Relaxed structures from a DFT study of the reaction OH* + AcOH → OAc* + H2O (surface group's replacement) on α-cristobalite SiO2(101) with 4.9 single silanols per nm²

They can include metastable forms, forms that only their symmetry keeps from distorting, and reference structures, such as a clean host or a free molecule. Many lattices were held, and may come from another functional. Learned potentials proposed many of the starting structures, and made any amorphous part.

A slab (2 C, 20 H, 66 O and 32 Si atoms), relaxed in r2SCAN+rVV10 with the first 40 atoms held:
120
Lattice="12.8567 0 0 -2.0524 12.6918 0 0 0 25" pbc="T T F"
H 7.08 2.814 6
H 3.353 5.987 6
H -0.375 9.16 6
H 8.755 12.333 6
H 1.73 0.184 6.474
H 10.859 3.357 6.474
H 7.132 6.53 6.474
H 3.405 9.703 6.474
O 5.86 1.102 7.332
O 2.133 4.275 7.332
O 11.262 7.448 7.332
O 7.535 10.621 7.332
Si 6.589 2.542 7.355
Si 2.862 5.715 7.355
Si -0.866 8.888 7.355
Si 8.264 12.061 7.355
Si 2.254 0.294 7.843
O 9.266 0.518 7.774
Si 11.383 3.467 7.843
O 5.539 3.691 7.774
Si 7.656 6.64 7.843
O 1.812 6.864 7.774
Si 3.929 9.813 7.843
O 10.942 10.037 7.774
O 0 2.816 7.898
O 9.129 5.989 7.898
O 5.402 9.162 7.898
O 1.675 12.335 7.898
Si 5.232 0.017 8.345
O 2.383 1.84 8.29
Si 1.505 3.19 8.345
O 11.512 5.013 8.29
Si 10.634 6.363 8.345
O 7.785 8.186 8.29
Si 6.907 9.536 8.345
O 4.058 11.358 8.29
O 7.806 2.577 8.414
O 4.078 5.75 8.414
O 0.351 8.923 8.414
O 9.48 12.096 8.414
Si 10.777 11.238 8.85
Si 9.109 1.722 8.853
O 10.411 2.677 8.865
Si 5.377 4.892 8.856
O 6.682 5.846 8.867
Si 1.65 8.065 8.854
O 2.953 9.021 8.868
O -0.772 12.188 8.869
O 5.236 0.634 9.836
O 1.549 3.846 9.815
O 10.675 6.991 9.828
O 6.911 10.179 9.827
O 10.541 10.66 10.339
O 8.941 1.16 10.356
O 5.175 4.327 10.358
O 1.452 7.49 10.353
O 0.2 2.09 11.21
O 9.252 5.276 11.223
O 5.514 8.457 11.225
Si 4.64 0.396 11.314
Si 0.904 3.548 11.256
Si 10.017 6.703 11.268
Si 6.274 9.89 11.279
O 1.816 11.662 11.353
O -0.166 4.706 11.606
O 8.984 7.895 11.61
O 3.612 1.59 11.671
O 5.224 11.049 11.685
Si 9.461 1.331 11.884
Si 5.688 4.51 11.886
Si 1.938 7.652 11.89
Si 11.069 10.812 11.86
O -0.316 10.162 11.994
O 10.951 0.754 12.083
O 7.161 3.891 12.074
O 3.421 7.052 12.095
O 9.536 2.886 12.321
O 5.803 6.066 12.304
O 2.038 9.204 12.333
O -1.625 12.362 12.288
O 5.856 0.453 12.377
Si 12.499 1.081 12.359
O 2.068 3.61 12.375
Si 8.698 4.262 12.372
O 11.177 6.721 12.397
Si 4.96 7.442 12.368
O 7.457 9.902 12.381
Si 1.196 10.583 12.383
Si 8.765 9.026 12.75
O 8.475 0.455 12.801
Si 3.371 2.745 12.783
Si -0.371 5.837 12.753
O 0.908 6.827 12.828
O 10.046 10.016 12.832
Si 5.094 12.248 12.775
O 4.665 3.717 12.86
O -0.126 1.79 13.811
O 8.871 5.011 13.815
O 5.124 8.159 13.825
O 1.315 11.282 13.849
H 0.78 1.749 14.154
O 2.983 2.114 14.226
H 9.725 4.877 14.246
O -0.694 5.114 14.175
H 8.694 7.376 14.25
H 6.028 8.197 14.171
O 8.429 8.302 14.169
H -0.382 4.206 14.281
H 4.668 10.669 14.296
O 4.806 11.624 14.259
H 0.965 10.808 14.608
H 3.639 1.546 14.671
O 7.214 1.944 14.916
H 5.703 0.216 15.061
C 6.135 2.035 15.442
O 5.253 0.993 15.467
H 4.632 3.525 15.715
H 6.305 4.063 16.031
C 5.598 3.244 16.137
H 5.44 3.017 17.194

A slab (2 C, 20 H, 66 O and 32 Si atoms), relaxed in r2SCAN+rVV10 with the first 40 atoms held:
120
Lattice="12.8567 0 0 -2.0524 12.6918 0 0 0 25" pbc="T T F"
H 7.08 2.814 6
H 3.353 5.987 6
H -0.375 9.16 6
H 8.755 12.333 6
H 1.73 0.184 6.474
H 10.859 3.357 6.474
H 7.132 6.53 6.474
H 3.405 9.703 6.474
O 5.86 1.102 7.332
O 2.133 4.275 7.332
O 11.262 7.448 7.332
O 7.535 10.621 7.332
Si 6.589 2.542 7.355
Si 2.862 5.715 7.355
Si -0.866 8.888 7.355
Si 8.264 12.061 7.355
Si 2.254 0.294 7.843
O 9.266 0.518 7.774
Si 11.383 3.467 7.843
O 5.539 3.691 7.774
Si 7.656 6.64 7.843
O 1.812 6.864 7.774
Si 3.929 9.813 7.843
O 10.942 10.037 7.774
O 0 2.816 7.898
O 9.129 5.989 7.898
O 5.402 9.162 7.898
O 1.675 12.335 7.898
Si 5.232 0.017 8.345
O 2.383 1.84 8.29
Si 1.505 3.19 8.345
O 11.512 5.013 8.29
Si 10.634 6.363 8.345
O 7.785 8.186 8.29
Si 6.907 9.536 8.345
O 4.058 11.358 8.29
O 7.806 2.577 8.414
O 4.078 5.75 8.414
O 0.351 8.923 8.414
O 9.48 12.096 8.414
Si 9.11 1.722 8.849
O 10.411 2.678 8.867
Si 5.38 4.892 8.852
O 6.68 5.852 8.866
Si 1.65 8.064 8.855
O 2.953 9.021 8.868
Si 10.775 11.236 8.851
O -0.772 12.186 8.87
O 5.231 0.637 9.832
O 1.558 3.829 9.826
O 10.687 7.019 9.815
O 6.887 10.18 9.834
O 5.213 4.299 10.347
O 1.458 7.479 10.349
O 10.515 10.66 10.335
O 8.946 1.152 10.354
O 0.196 2.098 11.233
O 9.232 5.332 11.185
Si 4.631 0.418 11.309
Si 0.921 3.546 11.277
Si 10.022 6.744 11.251
O 5.496 8.532 11.317
Si 6.296 9.939 11.316
O 1.846 11.673 11.403
O -0.141 4.715 11.618
O 8.997 7.937 11.6
O 3.609 1.614 11.658
Si 11.088 10.805 11.842
O 5.298 11.139 11.753
Si 9.492 1.385 11.862
Si 5.72 4.516 11.871
Si 1.948 7.654 11.884
O -0.298 10.149 11.9
O 10.952 0.748 12.089
O 7.195 3.903 12.113
O 3.427 7.038 12.092
O 9.609 2.95 12.235
O 5.838 6.087 12.226
Si 8.738 4.305 12.342
O 2.061 9.209 12.304
O -1.609 12.358 12.261
O 5.863 0.521 12.355
Si 12.508 1.066 12.365
O 2.072 3.595 12.414
O 11.18 6.734 12.379
Si 4.961 7.432 12.384
O 7.502 9.951 12.389
Si 1.181 10.568 12.393
Si -0.366 5.858 12.746
O 8.455 0.631 12.846
Si 3.404 2.756 12.796
O 4.683 3.746 12.842
O 0.915 6.841 12.83
Si 8.793 9.052 12.758
O 10.087 10.02 12.844
Si 5.11 12.37 12.776
O -0.131 1.743 13.831
O 8.965 5.013 13.795
O 5.093 8.021 13.898
O 1.085 11.094 13.914
H 9.873 4.971 14.132
H 0.759 1.657 14.204
O 3.091 2.094 14.242
O -0.737 5.152 14.168
H 5.988 8.176 14.231
O 8.436 8.323 14.167
H -0.348 4.287 14.341
H 8.724 7.407 14.269
H 1.771 11.677 14.288
O 4.928 11.789 14.311
H 3.754 1.507 14.635
H 3.693 8.978 14.909
H 2.291 9.602 15.024
O 2.996 12.663 15.067
C 4.071 12.131 15.289
O 3.147 9.553 15.465
C 4.611 11.869 16.65
H 5.17 10.936 16.662
H 5.299 12.683 16.902
H 3.8 11.841 17.372

A slab (2 C, 20 H, 66 O and 32 Si atoms), relaxed in r2SCAN+rVV10 with the first 40 atoms held:
120
Lattice="12.8567 0 0 -2.0524 12.6918 0 0 0 25" pbc="T T F"
H 7.08 2.814 6
H 3.353 5.987 6
H -0.375 9.16 6
H 8.755 12.333 6
H 1.73 0.184 6.474
H 10.859 3.357 6.474
H 7.132 6.53 6.474
H 3.405 9.703 6.474
O 5.86 1.102 7.332
O 2.133 4.275 7.332
O 11.262 7.448 7.332
O 7.535 10.621 7.332
Si 6.589 2.542 7.355
Si 2.862 5.715 7.355
Si -0.866 8.888 7.355
Si 8.264 12.061 7.355
Si 2.254 0.295 7.843
O 9.267 0.518 7.774
Si 11.383 3.467 7.843
O 5.539 3.691 7.774
Si 7.656 6.64 7.843
O 1.812 6.864 7.774
Si 3.929 9.813 7.843
O 10.941 10.037 7.774
O 0 2.816 7.898
O 9.129 5.989 7.898
O 5.402 9.162 7.898
O 1.675 12.335 7.898
Si 5.232 0.017 8.345
O 2.383 1.84 8.29
Si 1.505 3.19 8.345
O 11.512 5.013 8.29
Si 10.634 6.363 8.345
O 7.785 8.186 8.29
Si 6.907 9.536 8.345
O 4.058 11.358 8.29
O 7.806 2.577 8.414
O 4.078 5.75 8.414
O 0.351 8.923 8.414
O 9.481 12.096 8.414
Si 9.099 1.719 8.851
O 10.408 2.667 8.867
Si 5.381 4.894 8.851
O 6.681 5.852 8.863
Si 1.65 8.062 8.851
O 2.952 9.021 8.867
Si 10.782 11.241 8.857
O -0.77 12.192 8.866
O 5.228 0.655 9.828
O 1.551 3.809 9.834
O 10.664 7.005 9.824
O 6.945 10.181 9.821
O 8.837 1.151 10.34
O 1.45 7.461 10.338
O 5.205 4.329 10.351
O 10.604 10.699 10.375
O 0.062 2.144 11.212
O 9.228 5.31 11.225
O 5.447 8.521 11.197
Si 6.253 9.926 11.249
Si 4.579 0.442 11.287
Si 0.875 3.548 11.274
Si 10.001 6.734 11.264
O 1.741 11.71 11.293
O 3.574 1.648 11.642
O -0.145 4.767 11.58
O 8.975 7.937 11.603
O 5.239 11.136 11.577
Si 9.354 1.33 11.863
Si 5.674 4.559 11.885
Si 1.923 7.668 11.873
Si 11.041 10.898 11.924
O 10.826 0.691 11.991
O 7.141 3.941 12.145
O 3.404 7.083 12.121
O 2.026 9.244 12.215
O -0.339 10.302 12.2
O 9.495 2.887 12.275
O 5.808 6.13 12.251
Si 4.945 7.489 12.349
O 5.763 0.442 12.386
Si 12.332 1.146 12.351
O 1.998 3.546 12.435
Si 8.695 4.287 12.376
O 11.162 6.754 12.391
O 7.402 9.916 12.389
Si 1.225 10.628 12.379
O -1.733 12.452 12.371
Si -0.38 5.872 12.74
Si 8.729 9.06 12.743
Si 5.008 12.243 12.739
O 8.344 0.53 12.847
Si 3.374 2.765 12.817
O 4.602 3.817 12.825
O 0.884 6.883 12.833
O 9.986 10.078 12.843
O 12.414 1.929 13.771
O 8.946 4.99 13.827
O 5.158 8.214 13.799
O 1.492 11.219 13.889
O -0.726 5.118 14.142
H 2.413 11.408 14.133
O 4.635 11.482 14.133
H -0.435 4.198 14.216
H 9.857 4.946 14.155
H 6.053 8.147 14.164
O 8.397 8.343 14.169
H 4.924 10.563 14.22
O 3.326 2.125 14.287
H 8.729 7.446 14.298
H 0.129 1.51 14.457
H 2.654 1.479 14.557
H 0.281 11.175 15.041
O 1.221 0.522 15.265
H 9.686 11.156 15.371
O -0.588 11.003 15.496
C -1.291 12.111 15.562
H 11.656 0.136 16.012
C 10.162 11.895 16.02
H 10.171 11.473 17.028

A slab (2 C, 20 H, 66 O and 32 Si atoms), relaxed in r2SCAN+rVV10 with the first 40 atoms held:
120
Lattice="12.8567 0 0 -2.0524 12.6918 0 0 0 25" pbc="T T F"
H 7.08 2.814 6
H 3.353 5.987 6
H -0.375 9.16 6
H 8.755 12.333 6
H 1.73 0.184 6.474
H 10.859 3.357 6.474
H 7.132 6.53 6.474
H 3.405 9.703 6.474
O 5.86 1.102 7.332
O 2.133 4.275 7.332
O 11.262 7.448 7.332
O 7.535 10.621 7.332
Si 6.589 2.542 7.355
Si 2.862 5.715 7.355
Si -0.866 8.888 7.355
Si 8.264 12.061 7.355
Si 2.254 0.295 7.843
O 9.267 0.518 7.774
Si 11.383 3.467 7.843
O 5.539 3.691 7.774
Si 7.656 6.64 7.843
O 1.812 6.864 7.774
Si 3.929 9.813 7.843
O 10.941 10.037 7.774
O 0 2.816 7.898
O 9.129 5.989 7.898
O 5.402 9.162 7.898
O 1.675 12.335 7.898
Si 5.232 0.017 8.345
O 2.383 1.84 8.29
Si 1.505 3.19 8.345
O 11.512 5.013 8.29
Si 10.634 6.363 8.345
O 7.785 8.186 8.29
Si 6.907 9.536 8.345
O 4.058 11.358 8.29
O 7.806 2.577 8.414
O 4.078 5.75 8.414
O 0.351 8.923 8.414
O 9.481 12.096 8.414
Si 9.109 1.72 8.852
O 10.408 2.678 8.866
Si 5.378 4.893 8.858
O 6.682 5.847 8.865
Si 1.65 8.066 8.855
O 2.955 9.02 8.866
Si 10.777 11.237 8.852
O -0.773 12.189 8.867
O 5.225 0.625 9.848
O 1.524 3.856 9.807
O 10.66 7.006 9.823
O 6.954 10.181 9.817
O 10.542 10.659 10.341
O 8.935 1.146 10.354
O 5.193 4.339 10.369
O 1.456 7.494 10.354
O 0.129 2.147 11.223
Si 0.861 3.593 11.247
O 9.195 5.341 11.229
O 5.472 8.503 11.193
Si 6.265 9.915 11.241
Si 4.598 0.412 11.323
Si 9.983 6.758 11.26
O 1.742 11.702 11.366
O -0.192 4.772 11.583
O 8.96 7.961 11.592
O 5.239 11.123 11.552
O 3.62 1.645 11.685
Si 9.427 1.364 11.884
Si 5.663 4.555 11.907
Si 1.918 7.701 11.894
Si 11.05 10.844 11.869
O -0.349 10.184 12.037
O 10.903 0.775 12.138
O 3.4 7.101 12.128
O 7.133 3.94 12.162
O 9.509 2.928 12.268
O 2.038 3.668 12.347
O 5.783 6.121 12.294
O 2.029 9.259 12.296
O -1.656 12.407 12.25
O 5.798 0.403 12.42
Si 12.462 1.116 12.372
Si 8.685 4.311 12.379
O 11.137 6.771 12.394
Si 4.941 7.497 12.358
O 7.404 9.939 12.387
Si 1.157 10.619 12.432
Si -0.401 5.895 12.737
Si 8.729 9.079 12.745
Si 5.08 12.233 12.714
O 8.383 0.555 12.822
Si 3.329 2.802 12.79
O 0.877 6.881 12.826
O 9.995 10.079 12.834
O 4.621 3.782 12.875
O -0.139 1.812 13.823
O 8.926 5.002 13.838
O 5.159 8.253 13.794
O 1.162 11.191 13.935
H 0.781 1.795 14.138
O -0.756 5.162 14.15
H 6.065 8.22 14.138
H 4.881 10.48 14.121
O 4.927 11.448 14.148
O 2.888 2.189 14.218
H 9.839 4.967 14.161
O 8.366 8.35 14.156
H -0.383 4.285 14.298
H 8.737 7.473 14.312
H 1.861 11.743 14.315
H 3.489 1.546 14.672
O 4.651 0.552 15.289
H 4.739 12.422 15.528
H 5.943 3.185 15.619
C 5.571 1.131 15.863
O 6.748 0.573 16.054
C 5.481 2.532 16.367
H 4.443 2.83 16.493
H 6.04 2.643 17.296

A slab (2 C, 20 H, 66 O and 32 Si atoms), relaxed in r2SCAN+rVV10 with the first 40 atoms held:
120
Lattice="12.8567 0 0 -2.0524 12.6918 0 0 0 25" pbc="T T F"
H 7.08 2.814 6
H 3.353 5.987 6
H -0.375 9.16 6
H 8.755 12.333 6
H 1.73 0.184 6.474
H 10.859 3.357 6.474
H 7.132 6.53 6.474
H 3.405 9.703 6.474
O 5.86 1.102 7.332
O 2.133 4.275 7.332
O 11.262 7.448 7.332
O 7.535 10.621 7.332
Si 6.589 2.542 7.355
Si 2.862 5.715 7.355
Si -0.866 8.888 7.355
Si 8.264 12.061 7.355
Si 2.254 0.295 7.843
O 9.267 0.518 7.774
Si 11.383 3.467 7.843
O 5.539 3.691 7.774
Si 7.656 6.64 7.843
O 1.812 6.864 7.774
Si 3.929 9.813 7.843
O 10.941 10.037 7.774
O 0 2.816 7.898
O 9.129 5.989 7.898
O 5.402 9.162 7.898
O 1.675 12.335 7.898
Si 5.232 0.017 8.345
O 2.383 1.84 8.29
Si 1.505 3.19 8.345
O 11.512 5.013 8.29
Si 10.634 6.363 8.345
O 7.785 8.186 8.29
Si 6.907 9.536 8.345
O 4.058 11.358 8.29
O 7.806 2.577 8.414
O 4.078 5.75 8.414
O 0.351 8.923 8.414
O 9.481 12.096 8.414
Si 9.109 1.721 8.849
O 10.408 2.678 8.866
Si 5.379 4.893 8.859
O 6.682 5.848 8.865
Si 1.65 8.065 8.855
O 2.954 9.021 8.866
Si 10.777 11.238 8.852
O -0.772 12.189 8.867
O 5.234 0.628 9.843
O 1.524 3.848 9.811
O 10.66 7.006 9.823
O 6.939 10.181 9.82
O 8.935 1.144 10.349
O 10.541 10.667 10.343
O 5.199 4.336 10.369
O 1.451 7.495 10.354
O 0.119 2.135 11.219
O 9.197 5.337 11.227
O 5.478 8.497 11.208
Si 4.593 0.416 11.31
Si 0.862 3.577 11.251
Si 9.986 6.754 11.26
Si 6.266 9.91 11.254
O 1.731 11.708 11.347
O -0.188 4.759 11.588
O 8.964 7.956 11.596
O 5.237 11.112 11.59
O 3.6 1.641 11.65
Si 9.429 1.364 11.876
Si 5.665 4.546 11.911
Si 1.918 7.692 11.894
Si 11.053 10.843 11.87
O -0.341 10.193 12.031
O 10.899 0.761 12.134
O 3.401 7.093 12.118
O 7.138 3.932 12.165
O 9.518 2.926 12.267
O 5.783 6.112 12.298
O 2.022 9.248 12.304
O -1.652 12.403 12.271
O 5.791 0.415 12.409
Si 12.456 1.11 12.372
O 2.03 3.628 12.36
Si 8.689 4.308 12.379
O 11.142 6.764 12.391
Si 4.939 7.487 12.367
O 7.417 9.939 12.388
Si 1.172 10.618 12.418
Si -0.4 5.885 12.738
Si 8.736 9.073 12.749
Si 5.072 12.248 12.724
O 8.377 0.57 12.818
Si 3.34 2.775 12.788
O 0.88 6.868 12.826
O 10.006 10.07 12.836
O 4.62 3.766 12.866
O -0.158 1.81 13.824
O 8.936 4.992 13.84
O 5.138 8.235 13.806
O 1.336 11.15 13.933
H 0.752 1.78 14.162
O 2.964 2.064 14.188
H 9.855 4.974 14.151
O -0.764 5.157 14.151
H 6.035 8.203 14.17
O 8.379 8.348 14.163
H 4.8 10.574 14.197
O 4.913 11.536 14.193
H 1.327 12.086 14.166
H -0.383 4.285 14.31
H 8.732 7.463 14.313
H 7.476 1.823 14.866
H 3.552 2.201 14.98
H 3.791 12.414 15.193
O 5.131 0.34 15.486
C 5.605 1.542 15.809
C 7.09 1.71 15.885
O 4.818 2.454 15.998
H 7.58 0.841 16.327
H 7.324 2.615 16.441

A slab (2 C, 20 H, 66 O and 32 Si atoms), relaxed in r2SCAN+rVV10 with the first 40 atoms held:
120
Lattice="12.8567 0 0 -2.0524 12.6918 0 0 0 25" pbc="T T F"
H 7.08 2.814 6
H 3.353 5.987 6
H -0.375 9.16 6
H 8.755 12.333 6
H 1.73 0.184 6.474
H 10.859 3.357 6.474
H 7.132 6.53 6.474
H 3.405 9.703 6.474
O 5.86 1.102 7.332
O 2.133 4.275 7.332
O 11.262 7.448 7.332
O 7.535 10.621 7.332
Si 6.589 2.542 7.355
Si 2.862 5.715 7.355
Si -0.866 8.888 7.355
Si 8.264 12.061 7.355
Si 2.254 0.294 7.843
O 9.266 0.518 7.774
Si 11.383 3.467 7.843
O 5.539 3.691 7.774
Si 7.656 6.64 7.843
O 1.812 6.864 7.774
Si 3.929 9.813 7.843
O 10.942 10.037 7.774
O 0 2.816 7.898
O 9.129 5.989 7.898
O 5.402 9.162 7.898
O 1.675 12.335 7.898
Si 5.232 0.017 8.345
O 2.383 1.84 8.29
Si 1.505 3.19 8.345
O 11.512 5.013 8.29
Si 10.634 6.363 8.345
O 7.785 8.186 8.29
Si 6.907 9.536 8.345
O 4.058 11.358 8.29
O 7.806 2.577 8.414
O 4.078 5.75 8.414
O 0.351 8.923 8.414
O 9.48 12.096 8.414
Si 9.099 1.718 8.852
O 10.409 2.667 8.868
Si 5.381 4.894 8.851
O 6.681 5.853 8.864
Si 1.651 8.063 8.852
O 2.952 9.021 8.868
Si 10.782 11.241 8.857
O -0.77 12.193 8.867
O 5.229 0.659 9.826
O 1.552 3.81 9.833
O 10.66 7.003 9.825
O 6.942 10.183 9.821
O 8.838 1.147 10.34
O 1.452 7.462 10.34
O 5.208 4.327 10.351
O 10.606 10.697 10.374
O 0.052 2.155 11.214
O 9.221 5.318 11.237
O 5.45 8.523 11.202
Si 6.251 9.93 11.25
Si 4.577 0.448 11.283
Si 0.872 3.554 11.272
Si 9.999 6.739 11.269
O 1.743 11.713 11.29
O 3.57 1.651 11.637
O -0.141 4.779 11.575
O 8.98 7.947 11.611
O 5.236 11.139 11.58
Si 9.355 1.329 11.862
Si 5.673 4.557 11.886
Si 1.926 7.673 11.874
Si 11.045 10.904 11.921
O 10.826 0.689 11.995
O 3.406 7.085 12.124
O 7.14 3.938 12.154
O 5.807 6.129 12.248
O 2.03 9.249 12.212
O -0.336 10.305 12.201
O 9.497 2.887 12.266
O 5.762 0.452 12.382
Si 12.332 1.149 12.351
O 1.994 3.549 12.434
Si 8.694 4.285 12.382
O 11.162 6.758 12.394
Si 4.948 7.488 12.352
O 7.404 9.927 12.388
Si 1.229 10.633 12.377
O -1.725 12.459 12.358
Si -0.377 5.879 12.74
Si 8.731 9.074 12.746
Si 5.004 12.25 12.737
O 8.343 0.532 12.848
Si 3.37 2.766 12.814
O 4.599 3.817 12.824
O 0.884 6.892 12.835
O 9.989 10.091 12.845
O 12.419 1.924 13.774
O 8.95 4.971 13.839
O 5.164 8.207 13.805
O 1.498 11.225 13.886
O -0.719 5.122 14.14
H 2.421 11.413 14.128
O 4.619 11.496 14.134
H -0.423 4.203 14.215
H 9.864 4.931 14.158
H 6.06 8.144 14.164
O 8.391 8.37 14.176
H 4.925 10.585 14.238
O 3.322 2.121 14.282
H 8.769 7.498 14.342
H 0.122 1.493 14.462
H 2.65 1.474 14.549
H 0.302 11.173 15.044
O 1.218 0.508 15.271
H 9.664 11.27 15.359
O -0.55 10.996 15.53
C -1.267 12.096 15.603
C 10.203 11.867 16.102
H 11.74 0.119 16.263
H 10.23 11.28 17.021

A slab (2 C, 18 H, 65 O and 32 Si atoms), relaxed in r2SCAN+rVV10 with the first 40 atoms held:
117
Lattice="12.8567 0 0 -2.0524 12.6918 0 0 0 25" pbc="T T F"
H 7.08 2.814 6
H 3.353 5.987 6
H -0.375 9.16 6
H 8.755 12.333 6
H 1.73 0.184 6.474
H 10.859 3.357 6.474
H 7.132 6.53 6.474
H 3.405 9.703 6.474
O 5.86 1.102 7.332
O 2.133 4.275 7.332
O 11.262 7.448 7.332
O 7.535 10.621 7.332
Si 6.589 2.542 7.355
Si 2.862 5.715 7.355
Si -0.866 8.888 7.355
Si 8.264 12.061 7.355
Si 2.254 0.295 7.843
O 9.267 0.518 7.774
Si 11.383 3.467 7.843
O 5.539 3.691 7.774
Si 7.656 6.64 7.843
O 1.812 6.864 7.774
Si 3.929 9.813 7.843
O 10.941 10.037 7.774
O 0 2.816 7.898
O 9.129 5.989 7.898
O 5.402 9.162 7.898
O 1.675 12.335 7.898
Si 5.232 0.017 8.345
O 2.383 1.84 8.29
Si 1.505 3.19 8.345
O 11.512 5.013 8.29
Si 10.634 6.363 8.345
O 7.785 8.186 8.29
Si 6.907 9.536 8.345
O 4.058 11.358 8.29
O 7.806 2.577 8.414
O 4.078 5.75 8.414
O 0.351 8.923 8.414
O 9.481 12.096 8.414
Si 9.109 1.722 8.85
Si 10.775 11.238 8.848
O 10.409 2.678 8.863
Si 5.378 4.891 8.855
O 6.68 5.848 8.865
Si 1.65 8.065 8.852
O 2.954 9.02 8.869
O -0.77 12.184 8.869
O 5.26 0.641 9.835
O 1.548 3.83 9.823
O 10.683 7.014 9.817
O 6.903 10.157 9.838
O 5.189 4.304 10.348
O 10.516 10.663 10.335
O 8.948 1.152 10.351
O 1.437 7.501 10.353
O 0.153 2.105 11.222
O 9.212 5.331 11.183
Si 10.007 6.74 11.249
Si 4.623 0.382 11.291
Si 0.903 3.542 11.269
O 5.497 8.504 11.321
Si 6.289 9.918 11.312
O 1.813 11.632 11.253
O 3.581 1.559 11.646
O -0.144 4.724 11.612
O 8.988 7.938 11.594
O 5.296 11.133 11.693
Si 9.449 1.384 11.875
Si 5.68 4.497 11.883
Si 1.93 7.652 11.888
O -0.33 10.176 11.944
Si 11.049 10.827 11.851
O 10.913 0.756 12.128
O 7.165 3.899 12.1
O 3.403 7.04 12.079
O 9.576 2.951 12.246
Si 8.704 4.306 12.339
O 5.784 6.06 12.271
O 2.035 9.214 12.329
Si 1.181 10.575 12.294
O -1.645 12.376 12.272
O 5.783 0.404 12.415
Si 12.47 1.089 12.373
O 2.063 3.574 12.393
O 11.163 6.727 12.38
Si 4.936 7.429 12.404
O 7.479 9.931 12.404
Si -0.382 5.854 12.748
O 8.383 0.64 12.826
Si 3.371 2.7 12.789
O 4.657 3.684 12.834
O 0.889 6.854 12.836
Si 8.777 9.04 12.765
O 10.06 10.028 12.846
Si 5.091 12.296 12.8
O -0.139 1.783 13.827
O 8.914 5.029 13.789
O 1.19 11.333 13.754
O 5.015 8.038 13.903
H 0.773 1.748 14.158
O 3.006 2.036 14.217
H 9.81 4.971 14.152
O -0.737 5.143 14.17
H 8.677 7.36 14.237
H 5.881 8.289 14.246
O 8.465 8.301 14.176
H -0.385 4.257 14.319
O 4.923 11.599 14.25
H 3.522 1.287 14.579
H 3.192 9.649 14.763
C 1.963 11.37 14.856
H 4.491 12.115 14.94
O 2.242 12.448 15.341
H 1.569 9.339 15.38
C 2.395 10.051 15.399
H 2.78 10.173 16.409

A slab (2 C, 18 H, 65 O and 32 Si atoms), relaxed in r2SCAN+rVV10 with the first 40 atoms held:
117
Lattice="12.8567 0 0 -2.0524 12.6918 0 0 0 25" pbc="T T F"
H 7.08 2.814 6
H 3.353 5.987 6
H -0.375 9.16 6
H 8.755 12.333 6
H 1.73 0.184 6.474
H 10.859 3.357 6.474
H 7.132 6.53 6.474
H 3.405 9.703 6.474
O 5.86 1.102 7.332
O 2.133 4.275 7.332
O 11.262 7.448 7.332
O 7.535 10.621 7.332
Si 6.589 2.542 7.355
Si 2.862 5.715 7.355
Si -0.866 8.888 7.355
Si 8.264 12.061 7.355
Si 2.254 0.295 7.843
O 9.267 0.518 7.774
Si 11.383 3.467 7.843
O 5.539 3.691 7.774
Si 7.656 6.64 7.843
O 1.812 6.864 7.774
Si 3.929 9.813 7.843
O 10.941 10.037 7.774
O 0 2.816 7.898
O 9.129 5.989 7.898
O 5.402 9.162 7.898
O 1.675 12.335 7.898
Si 5.232 0.017 8.345
O 2.383 1.84 8.29
Si 1.505 3.19 8.345
O 11.512 5.013 8.29
Si 10.634 6.363 8.345
O 7.785 8.186 8.29
Si 6.907 9.536 8.345
O 4.058 11.358 8.29
O 7.806 2.577 8.414
O 4.078 5.75 8.414
O 0.351 8.923 8.414
O 9.481 12.096 8.414
Si 10.774 11.238 8.848
Si 9.109 1.721 8.853
O 10.409 2.678 8.864
Si 5.378 4.891 8.856
O 6.68 5.848 8.865
Si 1.651 8.067 8.855
O 2.955 9.021 8.867
O -0.771 12.185 8.869
O 5.244 0.635 9.841
O 1.531 3.837 9.818
O 10.67 7.009 9.821
O 6.94 10.167 9.826
O 10.515 10.659 10.333
O 8.94 1.153 10.355
O 5.183 4.321 10.356
O 1.457 7.518 10.366
O 0.121 2.127 11.226
O 9.201 5.326 11.2
O 5.463 8.506 11.232
Si 4.599 0.389 11.299
Si 0.876 3.562 11.262
Si 9.986 6.742 11.251
Si 6.26 9.92 11.262
O 1.757 11.655 11.258
O -0.168 4.752 11.596
O 8.959 7.942 11.583
O 5.258 11.138 11.585
O 3.583 1.588 11.66
Si 9.413 1.369 11.891
Si 5.656 4.519 11.896
Si 1.915 7.689 11.911
Si 11.019 10.837 11.858
O -0.364 10.184 11.992
O 7.137 3.924 12.126
O 10.887 0.766 12.151
O 3.395 7.106 12.153
O 9.521 2.935 12.276
O 5.765 6.088 12.279
Si 1.146 10.611 12.326
O -1.677 12.389 12.266
O 5.756 0.373 12.428
Si 12.446 1.107 12.381
O 2.041 3.607 12.375
Si 8.682 4.309 12.36
O 11.14 6.749 12.386
Si 4.947 7.473 12.378
O 2.004 9.25 12.356
O 7.412 9.922 12.399
Si -0.403 5.873 12.743
Si 8.728 9.047 12.746
O 8.352 0.586 12.821
Si 3.34 2.729 12.796
O 4.622 3.722 12.847
O 0.868 6.874 12.837
O 10.001 10.044 12.836
Si 5.059 12.242 12.762
O -0.146 1.799 13.831
O 8.907 5.039 13.804
O 5.175 8.178 13.835
O 1.158 11.392 13.764
H 0.776 1.789 14.14
O 2.929 2.086 14.216
H 9.804 4.97 14.164
O -0.756 5.153 14.16
H 8.693 7.386 14.248
H 6.077 8.12 14.184
O 8.386 8.297 14.151
O 4.854 11.5 14.187
H -0.391 4.272 14.314
H 5.152 10.585 14.251
H 3.4 1.322 14.624
H 2.89 9.653 14.802
C 1.835 11.503 14.93
O 1.956 12.592 15.437
C 2.305 10.221 15.528
H 1.433 9.612 15.786
H 2.896 10.422 16.418
